Simulation summary

formula  symmetry  system  functional  valence band maximum below the vacuum level [eV]
VTe4(1 0 1) surface  P4/mcc  Te-terminated, with Te and V beneath, from the bulk band edges  HSE06  5.07
Sr2Sn(Se4)(OH)6·6H2O(1 -1 0) surface  P-1  terminated by H (out of OH3), with O, H, Sr, OH2 (out of OH3) and 2 O beneath, from the bulk band edges  HSE06  4.97
NiIrF6(10-10) surface  P-31c  NiF4-terminated, with Ir2F4 beneath, from the bulk band edges  HSE06  7.91
Cu2CdSiSe4(0 0 1) surface  I-42m  terminated by a half layer of Cu, with 2 Se beneath, from the bulk band edges  HSE06  5.36
Ba2TeSe5(0 0 1) surface  Cm  Se-terminated, with Ba beneath, from the bulk band edges  r2SCAN+rVV10  4.43
Mg6Sn2Ge  Immm  (001) surface, ending in half a plane of Mg2Ge over Mg2Sn, from the bulk band edges  HSE06  3.64
Sn2TeSe3(2 0 -1) surface  Pm  Se-terminated, with Sn and Se beneath, from the bulk band edges  HSE06  5.88
MgP4(0 0 1) surface  P2_1/c  P-terminated, with 2 P beneath, from the bulk band edges  r²SCAN  5.35
Zn2SnSiAs4(1 0 1) surface  I-42m  terminated by a half layer of Sn, with As beneath, from the bulk band edges  HSE06  4.87
ZnCrF6(01-12) surface  R-3  F-terminated, with 2 F beneath, from the bulk band edges  r2SCAN+U  9.02
sillenite-type Bi12GeO20(1 0 0) surface  -  terminated by a half layer of O, with 2 O beneath, from the bulk band edges  HSE06  5.43
wolframite-type NiWO4(0 1 0) surface  -  terminated by 2 O, with Ni beneath, from the bulk band edges  r2SCAN+U  6.94
Ge2SiAs3  C2/m  (20-1) surface, ending in As over As and As, from the bulk band edges  r2SCAN+rVV10  4.89
Ag3PO4(1 1 -1) surface  C2/c  terminated by a half layer of Ag, with O beneath, from the bulk band edges  r²SCAN  5.76
Th3N4(01-15) surface  R-3m  N-terminated, with ThN beneath, from the bulk band edges  HSE06  3.80
BaSrLaBiO6(1 -1 2) surface  P-1  O-terminated, with 2 O and O beneath, from the bulk band edges  HSE06  6.38